First-principles data

C5H6N2O5 [P-1] (+2.4% biaxial strain in the (001) plane) was studied in r2SCAN+D3(BJ), where its longest C bond length in the first coordination shell equals 1.501 Å and its strain perpendicular to the (001) plane equals -1.790 %.